Simulation summary

With DFT-r2SCAN, we obtain for Nb₄GeC₂P [P6̄m2] a PDOS(EF) of niobium 4d orbitals per eV per atom of Nb of 0.52, a PDOS(EF) of germanium 4s orbitals per eV per atom of Ge of 0.021, a PDOS(EF) of germanium 4p orbitals per eV per atom of Ge of 0.30, a PDOS(EF) of carbon 2p orbitals per eV per atom of C of 0.10 and a PDOS(EF) of phosphorus 3p orbitals per eV per atom of P of 0.11.

Calculations on Y₈Sb₃AsTe₄ [R3̄m] with r²SCAN+rVV10 yield a PDOS(EF) of tellurium 5p orbitals per eV per atom of Te of 0.085.

Calculations on Mn₈Ge₂B₃ [Pmmn] with DFT-r2SCAN yield a PDOS(EF) of manganese 3d orbitals per eV per atom of Mn of 0.39, a PDOS(EF) of germanium 4s orbitals per eV per atom of Ge of 0.018, a PDOS(EF) of germanium 4p orbitals per eV per atom of Ge of 0.16 and a PDOS(EF) of boron 2p orbitals per eV per atom of B of 0.083.

Calculations on PtBiSb [P2₁3] with DFT-r2SCAN yield a PDOS(EF) of platinum 5d orbitals per eV per atom of Pt of 0.080, a PDOS(EF) of bismuth 6s orbitals per eV per atom of Bi of 0.017, a PDOS(EF) of bismuth 6p orbitals per eV per atom of Bi of 0.20, a PDOS(EF) of antimony 5s orbitals per eV per atom of Sb of 0.028 and a PDOS(EF) of antimony 5p orbitals per eV per atom of Sb of 0.18.